First-principles data

rev-vdW-DF2 on r2SCAN+rVV10 geometries run on amorphous InGaZnO4, reaction Ga-O + H2 → Ga-H + H-O of one molecule with one Ga-O bond, at one 1.84 Å bond picked for a low product, with the attacked Ga bonded to 4 O, and the leaving O to 2 Ga and 1 Zn at angles of 89° and 96° to the bond (remark: not checked against measurements; a learned potential made the glass; the search is unsure in glasses with a metal) finished: pre-reactive complex energy relative to the separated reactants (free molecule and empty glass) = 1.04 eV
r2SCAN+rVV10 run on hydroxylated (-111) face of monoclinic-phase HfO2 with singly coordinated OH at 2.3 nm⁻², bridging OH at 2.3 nm⁻² and molecular H2O at 2.3 nm⁻², band of the bend of OH bonded to two Hf (mixed with the wag of OH2 bonded to Hf; bend of OH bonded to Hf; the lower in wavenumber of 2 such; 5 modes per cell), 1.3 nm² per periodic cell (remark: such values missed their lab check in r2SCAN+rVV10) finished: position of the band's lowest-lying mode in the harmonic approximation = 730 1/cm, harmonic wavenumber of the highest mode in the band = 762 1/cm
PBEsol at r2SCAN's lattice run on quartz (SiO2) (P3_221), zirconium on the silicon site paired with the hydrogen interstitial, charge -1, C1 symmetry, local vibrational mode: the highest of 4, mainly a stretch of Zr-H finished: harmonic vibrational frequency (72-site supercell, single k-point) = 1580 1/cm
scalar-relativistic Hartree-Fock run on an isolated pair of neutral Al and Br atoms, lowest electronic state found, relative to the separate atoms (remark: not checked against measurements) finished: potential energy of interaction with the atoms 0.5 Å apart = 945.3 eV, potential energy of interaction with the atoms 0.6 Å apart = 545.7 eV, potential energy of interaction with the atoms 0.7 Å apart = 317.8 eV, potential energy of interaction with the atoms 0.8 Å apart = 195.5 eV, potential energy of interaction with the atoms 0.9 Å apart = 127.2 eV, potential energy of interaction with the atoms 1 Å apart = 85.96 eV
DD-PBE0 on HSE06 geometries run on β-Si3N4, antimony on the nitrogen site, charge -3, spin 1/2, on the N site with 3 Si at a mean 1.74 Å, about C1 symmetry, nucleus: N with 3 Si at 1.75 to 1.82 Å, 2.75 Å from the atom with the most spin (remark: this charge is never the stable one) finished: ¹⁴N isotropic hyperfine coupling constant = 24.9 MHz, ¹⁴N dipolar HFCC A_dip (A∥ = A_iso + 2A_dip) = 4.14 MHz, e²Qq/h (¹⁴N) = -2.45 MHz, integrated spin magnetization in the atom's Voronoi volume = 0.089 electrons
DD-r2SCAN run on alpha-Al2O3 (R-3c), nitrogen on the oxygen site paired with an aluminum vacancy, most stable geometry for each charge state (remark: the supercell may bias an open shell's anisotropy; not checked against measurements) finished: lowest of the three principal elastic dipole components, charge -1, Fermi level pinned to the VBM (positive = lattice dilation) = -3.7 eV, elastic dipole tensor, middle principal component, q = -1, E_F at VBM, positive if the defect expands the lattice = 7.3 eV, largest eigenvalue of the defect force-dipole tensor at charge -1, with the Fermi level at the valence band edge (positive when the defect expands the lattice) = 16.6 eV
ωB97M-V//ωB97X-D3(BJ) run on gaseous SiMe2F2, name: difluorodimethylsilane finished: energy change of the cation on relaxation from the neutral geometry = -0.72 eV
r2SCAN+rVV10 run on bare W(110) slab, inhibitor layer of C6H6 (bound by C6H6 → C6H5* + ½ H2), in-plane cell area 1.48 nm² (remark: this method missed its lab check on layers' densities and losses) finished: saturation packing density, limited by available sites or by a loss of over 2.0 eV in energy gain relative to the first molecule = 2.7 molecules per nm²
r2SCAN + T-matrix and Boltzmann transport run on Ge, substitutional lithium dopant, charge state -3, off-site Li (interstitial–vacancy-like), free-carrier scattering neglected, defect concentration 1×10²⁰ cm⁻³, 300 K, RTA (remark: this method missed its lab check on dopants that give free carriers; rough, as its electronic state depends on the k-points; rough, as an atom is too loosely held to be harmonic; sensitive to a small gap between the defect's levels) finished: phonon frequency at 50% cumulative lattice thermal conductivity = 0.80 THz, phonon mean free path ℓ at which the normalised accumulated κ is 50% = 1100 nm
DD-PBE0 on HSE06 geometries run on ZnO, iron on the zinc site, charge +1, spin 5/2, about C3v symmetry, nucleus: Fe with 4 O at 1.89 to 1.90 Å, part of the defect and with the most spin finished: integrated spin magnetization in the atom's Voronoi volume = 4.196 electrons
HSE06 run on Ge-vacancy defect in suspended monolayer GeSe with the puckered, black-phosphorus-like structure (remark: such sites, shapes and spins missed their lab check) finished: net spin polarization N_↑ − N_↓ in the +2 charge state = 0.0 μ_B, net spin polarization N_↑ − N_↓ in the +1 charge state = 1 μ_B, net spin polarization N_↑ − N_↓ in the 0 charge state = 0.0 μ_B, net spin polarization N_↑ − N_↓ in the -1 charge state = 1 μ_B, net spin polarization N_↑ − N_↓ in the -2 charge state = 0.0 μ_B
r2SCAN+rVV10 with PBEsol's Born charges and ε∞ run on rutile TiO2, (001)-oriented single-domain P42/mnm film, biaxial misfit strain u_m = 0%, parent rutile axes ordered a ≤ b, 0 K, fixed-strain boundary conditions (remark: this method missed its lab check; undoped rutile TiO2 comes out much too soft) finished: large-signal out-of-plane permittivity over ±1 MV/cm = 304, out-of-plane induced polarization at 1 MV/cm = 26.83 μC/cm², out-of-plane energy storage density at 1 MV/cm = 11.29 J/cm³